Simulation summary

a-Ga-Zn-O (cation ratio Ga:Zn = 5:1), Ga atom (neighbours O at 1.76, 1.84 and 1.86 Å; H at 1.62 Å; nearest metal Ga at 2.95 Å; 1.62 Å from the defect) at an O vacancy holding one H (charge +1; as H on metal; the missing O was bonded to 3 Ga; nearest metals Ga at 1.7 Å, Ga at 1.8 Å, Ga at 2.2 Å, Ga at 3.5 Å and Ga at 3.5 Å); HSE06 ΔSCF on r2SCAN geometries (remark: not checked against measurements; a learned potential made the glass; without the cell's charged background, about 0.2 eV higher per unit of positive charge); ΔBE(Ga 2p) relative to the Ga mean in the defect-free film: 0.22 eV
a-InGaZnO₄ at a low density of 4.75 g/cm³, O atom (neighbours Ga at 1.91 Å (which has 4 O), In at 1.99 Å (4 O), In at 2.04 Å (5 O); 2.8 Å from the defect) at an O vacancy holding one H (charge +1; as H on metal; the missing O was bonded to 2 In and 1 Ga; nearest metals Ga at 1.8 Å, In at 2.3 Å, In at 2.7 Å, Zn at 3.2 Å and In at 3.5 Å); HSE06 ΔSCF on r2SCAN geometries (remark: not checked against measurements; a learned potential made the glass; without the cell's charged background, about 0.2 eV higher per unit of positive charge); ΔBE(O 1s) relative to the O mean in the defect-free film: 0.37 eV